DFT results

When NiMn2Se4 (Fd-3m) is calculated with r2SCAN, the compression modulus is 67 GPa.

We ran r2SCAN on Mn5Fe (C2/m) and found that its compression modulus is 88 GPa.

When La2NiZn (P21/m) is calculated with r2SCAN, the compression modulus is 37 GPa.

We ran PBEsol on Ni5Ge2 (P63cm) and found that its compression modulus is 203 GPa.

We ran r²SCAN+rVV10 on Sr3Lu4O9 (R-3) and found that its compression modulus is 130 GPa.

We ran r²SCAN+D4 on TbB (R-3m) and found that its compression modulus is 79 GPa.

When ScRh3Ge2 (P6_3/mmc) is calculated with r2SCAN, the compression modulus is 178 GPa.

When YIrZn2 (Cmcm) is calculated with r2SCAN, the compression modulus is 98 GPa.

We ran r²SCAN+rVV10 on LiHg12 (Im-3) and found that its compression modulus is 30 GPa.

When La2Te4O11 (C2/c) is calculated with r2SCAN, the compression modulus is 49 GPa.

When Sc3Si5 (P-62m) is calculated with PBEsol, the compression modulus is 108 GPa.

When Sr3MgSn3 (Pmmn) is calculated with r2SCAN, the compression modulus is 36 GPa.

We ran r²SCAN+rVV10 on Zr3AlN (Pm-3m) and found that its compression modulus is 154 GPa.

When SrCu2GeS4 (P3_221) is calculated with r2SCAN, the compression modulus is 65 GPa.

We ran r2SCAN on LaMg5Ni2 (Immm) and found that its compression modulus is 54 GPa.

We ran r2SCAN on Y6Al2SiS14 (P3) and found that its compression modulus is 67 GPa.

When Sr2Ni (Pnma) is calculated with r2SCAN, the compression modulus is 15 GPa.

When Tl3TaSe4 (I-43m) is calculated with r2SCAN, the compression modulus is 23 GPa.

We ran LDA on Zr3RuO (Cmcm) and found that its compression modulus is 184 GPa.

We ran r2SCAN on La3Ni3Sn (P63/m) and found that its compression modulus is 47 GPa.

We ran r2SCAN on calcium ferrite-type magnesium aluminate (Pnma) and found that its compression modulus is 216 GPa. As measured, it has a bulk modulus of 213 GPa (calcium ferrite type, pressure derivative fixed to 4).

We ran r²SCAN+rVV10 on Zr3Cd3O (Fd-3m) and found that its compression modulus is 124 GPa.

When Pt7Ag (Fm-3m) is calculated with r2SCAN, the compression modulus is 249 GPa.

We ran r2SCAN on Zr4O5N2 (I4cm) and found that its compression modulus is 228 GPa.